DFT results

At the DFT (PBEsol) level, MgPt2Zn2Ga2 in R-3m shows a density of states within about 0.2 eV of the Fermi energy of 0.233 states/eV per atom, a G_VRH of 39.50 GPa, a VRH Young's modulus of 107.3 GPa, a c11 of 227.0 GPa, a c12 of 144.1 GPa and a c13 of 53.84 GPa.
At the HSE03 level, a (001) slab of CoCrP2 in P21/m, No. 11 (film 5.8 angstroms in thickness) shows a density of states within about 0.2 eV of the Fermi energy of 0.176 states/eV per atom, a spin polarisation of the electronic states near the Fermi level of 54.63 % and a maximum site-projected spin moment of 2.854 μB.
According to DFT (PBEsol), the (110) surface of Zr4WZn3 in P4/mmm (9.5 Å film) has a density of states within about 0.2 eV of the Fermi energy of 0.913 states/eV per atom.
According to DFT (PBEsol), the (101) surface of Co3PdNi2 in P4/mmm (4.9 Å film) has a density of states within about 0.2 eV of the Fermi energy of 1.264 states/eV per atom, a spin polarisation of the electronic states near the Fermi level of -74.62 % and a maximum site-projected spin moment of 1.913 μB.
At the r2SCAN meta-GGA level, a (100) slab of SrCa2Pd2 in P4/mbm, No. 127 (film 7.9 angstroms in thickness) (remark: doubtful) shows a density of states within about 0.2 eV of the Fermi energy of 0.384 states/eV per atom.
According to DFT (PBEsol), a (11-20) slab of Ti3NbC2N2 in R3m, No. 160 (film 6.1 angstroms in thickness) has a density of states within about 0.2 eV of the Fermi energy of 0.463 states/eV per atom.
At the r2SCAN meta-GGA level, the (0001) surface of MoPd2 in R-3m (6.7 Å film) shows a density of states within about 0.2 eV of the Fermi energy of 1.018 states/eV per atom.
According to DFT-LDA, a (010) slab of AgSn2Se3 in Immm, No. 71 (film 8.6 angstroms in thickness) has a density of states within about 0.2 eV of the Fermi energy of 0.426 states/eV per atom.
According to DFT-LDA, a (11-20) slab of Zr2Ti2C3N in R-3m, No. 166 (film 4.7 angstroms in thickness) has a density of states within about 0.2 eV of the Fermi energy of 0.420 states/eV per atom.
At the HSE06 hybrid DFT level, the (10-11) surface of D019 Ti3Sn in P63/mmc (6.9 Å film) shows a density of states within about 0.2 eV of the Fermi energy of 0.680 states/eV per atom.
At the optB88-vdW level, a (110) slab of Ti2WRu in P4/mmm, No. 123 (film 6.5 angstroms in thickness) shows a density of states within about 0.2 eV of the Fermi energy of 1.437 states/eV per atom.
According to HSE06 hybrid DFT, a (100) slab of Ti2Co2Pd in P4/mbm, No. 127 (film 6.7 angstroms in thickness) has a density of states within about 0.2 eV of the Fermi energy of 0.530 states/eV per atom.
At the HSE06 hybrid DFT level, a (110) film of IrPtGe4 (about 8 Å thick, with Co for the outermost Ir) shows a density of states within about 0.2 eV of the Fermi energy of 0.458 states/eV per atom.
According to r²SCAN+SOC, Pd5Cu2Sb in I4/mmm, No. 139 has a density of states within about 0.2 eV of the Fermi energy of 0.416 states/eV per atom.
At the DFT (PBEsol) level, a (10-10) slab of IrCo in P-3m1, No. 164 (film 4.6 angstroms in thickness) shows a density of states within about 0.2 eV of the Fermi energy of 1.522 states/eV per atom, a spin polarisation of the electronic states near the Fermi level of -16.90 % and a maximum site-projected spin moment of 1.779 μB.
At the r2SCAN meta-GGA level, a (110) slab of MgSc3Pd2 in P4/mmm, No. 123 (film 9.5 angstroms in thickness) shows a density of states within about 0.2 eV of the Fermi energy of 0.878 states/eV per atom.
According to DFT (PBEsol), a (100) slab of Ti2Ni2CuAl5 in P4/mbm, No. 127 (film 17.4 angstroms in thickness) has a density of states within about 0.2 eV of the Fermi energy of 0.509 states/eV per atom.
At the HSE06 hybrid DFT level, the (100) surface of SrIr2SnSb in P4/nmm (4.4 Å film) shows a density of states within about 0.2 eV of the Fermi energy of 0.493 states/eV per atom.
At the DFT (PBEsol) level, the (100) surface of ScPdCu in Cmcm (8.5 Å film) shows a density of states within about 0.2 eV of the Fermi energy of 0.653 states/eV per atom.
According to DFT (PBEsol), Cr2HfVN4 in R3m (remark: doubtful) has a density of states within about 0.2 eV of the Fermi energy of 0.497 states/eV per atom, a spin polarisation of the electronic states near the Fermi level of -25.79 %, a G_VRH of 136.2 GPa, a VRH Young's modulus of 348.4 GPa, a c11 of 427.2 GPa and a c12 of 174.4 GPa.
At the HSE12s level, V5Cr4Zn in P4/mmm, No. 123 shows a density of states within about 0.2 eV of the Fermi energy of 0.616 states/eV per atom.
According to r2SCAN meta-GGA, the (110) surface of Li2MgIn in Fm-3m (11.7 Å film) (remark: doubtful) has a density of states within about 0.2 eV of the Fermi energy of 0.338 states/eV per atom.
According to r²SCAN+SOC, a (100) slab of TiV2WN2 in Imm2, No. 44 (film 3.9 angstroms in thickness) has a density of states within about 0.2 eV of the Fermi energy of 0.549 states/eV per atom.
According to HLE17, a (100) slab of Hf2Rh2Au in P4/mbm, No. 127 (film 7.4 angstroms in thickness) (remark: doubtful) has a density of states within about 0.2 eV of the Fermi energy of 0.686 states/eV per atom.
According to DFT (PBEsol), a (010) slab of Ti3Pt2PdZn2Al in Amm2, No. 38 (film 6.4 angstroms in thickness) has a density of states within about 0.2 eV of the Fermi energy of 1.106 states/eV per atom.
At the DFT (PBEsol) level, the (100) surface of SrNiSi3 in I4mm (8.3 Å film) (remark: doubtful) shows a density of states within about 0.2 eV of the Fermi energy of 0.428 states/eV per atom.
At the r2SCAN meta-GGA level, the (100) surface of FeCo5Ni2 in I4/mmm (6.9 Å film) shows a density of states within about 0.2 eV of the Fermi energy of 0.883 states/eV per atom, a spin polarisation of the electronic states near the Fermi level of -69.25 % and a maximum site-projected spin moment of 3.188 μB.
According to DFT (PBEsol), the (101) surface of ScNi2Cu4 in I4/mmm (11.2 Å film) has a density of states within about 0.2 eV of the Fermi energy of 0.637 states/eV per atom.
According to DFT-LDA, a (100) slab of ZrTiSn in I4/mmm, No. 139 (film 7.9 angstroms in thickness) has a density of states within about 0.2 eV of the Fermi energy of 1.357 states/eV per atom, a spin polarisation of the electronic states near the Fermi level of -2.55 % and a maximum site-projected spin moment of 1.091 μB.
According to DFT-LDA, a (100) slab of Ta2NbGa2 in P4/mbm, No. 127 (film 3.4 angstroms in thickness) has a density of states within about 0.2 eV of the Fermi energy of 1.008 states/eV per atom.
At the HSE06 hybrid DFT level, a (10-10) slab of La3Pt2NiIn3 in P-62m, No. 189 (film 19.7 angstroms in thickness) shows a density of states within about 0.2 eV of the Fermi energy of 0.653 states/eV per atom.
According to r2SCAN meta-GGA, a (11-20) slab of Hf4AuGaN2 in P-6m2, No. 187 (film 8.0 angstroms in thickness) (remark: doubtful: the k-mesh, or the interpolation on it, may be too coarse) has a density of states within about 0.2 eV of the Fermi energy of 0.555 states/eV per atom.